We ran DFT-r2SCAN on epsilon-SnCu3(010) surface (space group #59) and found that its E_vac − E_F is 4.66 eV.

We ran DFT-r2SCAN on triclinic Al24Pt9Y4(30-1) surface (space group #2) and found that its E_vac − E_F is 4.37 eV.

We ran DFT-r2SCAN on C49 hafnium disilicide(001) surface and found that its E_vac − E_F is 4.37 eV. Measurements on HfSi2 (Cmcm) find a work function of 4.51 eV (298 K).

We ran DFT-r2SCAN on the (10-12) surface of Co3BeAl2 (space group P-3m1) (no spin) and found that its E_vac − E_F is 4.81 eV.

When rhombohedral GaCo3Sc2(01-12) surface (space group #166) is calculated with DFT-r2SCAN, the E_vac − E_F is 3.76 eV.

When tetragonal MnTbSi(103) surface (space group #129) is calculated with DFT-r2SCAN, the E_vac − E_F is 3.49 eV.

We ran DFT-r2SCAN on orthorhombic ZnZrAs2(001) surface (space group #59) and found that its E_vac − E_F is 4.60 eV.

We ran DFT-PBEsol on the (110) surface of V11Se16 (space group P-1) and found that its E_vac − E_F is 4.78 eV.

When rhombohedral W2Ti2B4C3(0001) surface (space group #166) is calculated with DFT-r2SCAN, the E_vac − E_F is 5.10 eV.

We ran DFT-r2SCAN on monoclinic NiCo2W2TaB3(100) surface (space group #14) (no spin) and found that its E_vac − E_F is 4.94 eV.

We ran DFT-PBEsol on tetragonal Re4VB3(101) surface (space group #140) and found that its E_vac − E_F is 4.89 eV.

When the (10-11) facet of sudburyite (palladium monoantimonide) is calculated with DFT-r2SCAN, the E_vac − E_F is 4.71 eV.

When tetragonal Co2UB2(110) surface (space group #139) (no spin) is calculated with DFT-PBEsol, the E_vac − E_F is 4.16 eV.

When hexagonal W3TaHf2(11-22) surface (space group #194) is calculated with DFT-r2SCAN, the E_vac − E_F is 3.96 eV.

We ran DFT-r2SCAN on the (131) surface of BaCu4Ag (space group Cmmm) and found that its E_vac − E_F is 2.89 eV.

We ran DFT-r2SCAN on the (001) surface of ZrGaGe2 (space group Cmcm) and found that its E_vac − E_F is 4.21 eV.

We ran DFT-r2SCAN on trigonal AlCuLi(0001) surface (space group #164) and found that its E_vac − E_F is 2.75 eV.

We ran DFT-r2SCAN on D0a Ni3Mo(011) surface (no spin) and found that its E_vac − E_F is 5.03 eV.

When monoclinic CoFeTaTiAs2(111) surface (space group #11) is calculated with DFT-r2SCAN, the E_vac − E_F is 4.37 eV.

When hexagonal Hf5Sb4(10-11) surface (space group #193) is calculated with DFT-r2SCAN, the E_vac − E_F is 3.93 eV.

When hexagonal Cu2Y(10-11) surface (space group #191) is calculated with DFT-r2SCAN, the E_vac − E_F is 3.51 eV.

We ran DFT-r2SCAN on the (321) surface of CrGa4 (space group Im-3m) (no spin) and found that its E_vac − E_F is 4.30 eV.

We ran DFT-r2SCAN on the (11-21) surface of Pt2As (space group P63/mmc) and found that its E_vac − E_F is 5.15 eV.

When orthorhombic SnCoHo(101) surface (space group #62) is calculated with DFT-r2SCAN, the E_vac − E_F is 3.44 eV.